crystal & symmetry & system & functional & result \\
\hline
TaMoAs2I2 & Cm & +2% uniaxial strain along [010] & PBE+D3(BJ) & maximum first-shell bond length around molybdenum 2.783 Å; avg. transverse strain ε_T -0.368 % \\
W4MoN5 & Amm2 & +1% uniaxial strain along [010] & GGA-PBE & maximum first-shell bond length around molybdenum 2.236 Å; avg. transverse strain ε_T -0.230 % \\
ordered NbW0.5Mo0.5 & Cmm2, No. 35 & under uniaxial strain of -0.8% in the [100] direction & GGA-PBE & maximum first-shell bond length around molybdenum 3.234 Å; avg. transverse strain ε_T 0.250 % \\
W3MoS6Te2 & Pm & -0.75% biaxial strain in the (001) plane & r2SCAN+D3(BJ) & maximum first-shell bond length around molybdenum 2.697 Å; strain component in the direction normal to (001) 0.358 % \\
WMoO6 & Imma & - & r²SCAN & maximum first-shell bond length around molybdenum 1.897 Å \\
HfMo3N4 & P2/m & -3% biaxial strain in the (001) plane & GGA-PBE & maximum first-shell bond length around molybdenum 2.203 Å; strain component in the direction normal to (001) 1.503 % \\
CrMoO6 & P2_1/m, No. 11 & under biaxial strain of -0.75% in the (001) plane & rev-vdW-DF2 & maximum first-shell bond length around molybdenum 1.913 Å; strain component in the direction normal to (001) 1.137 % \\
Sn2WMoS8 & Pmm2 & -3% uniaxial strain along [100] & PBE+D3(BJ) & maximum first-shell bond length around molybdenum 2.417 Å; avg. transverse strain ε_T 1.358 % \\
WMo & Cmmm & -3.6% biaxial strain in the (001) plane & GGA-PBE & maximum first-shell bond length around molybdenum 2.773 Å; strain component in the direction normal to (001) 3.318 % \\
W2Mo2SeTe7 & Pm, No. 6 & under uniaxial strain of -0.5% in the [010] direction & rev-vdW-DF2 & maximum first-shell bond length around molybdenum 2.747 Å; avg. transverse strain ε_T 0.100 % \\
Mo4S6SeTe & Pm, No. 6 & under 4 GPa & PBE+D3(BJ) & maximum first-shell bond length around molybdenum 2.683 Å; (V − V_0)/V_0 -5.838 % \\
MoZrS4 & Cmmm & at 3 GPa & r²SCAN & maximum first-shell bond length around molybdenum 2.421 Å; (V − V_0)/V_0 -2.825 % \\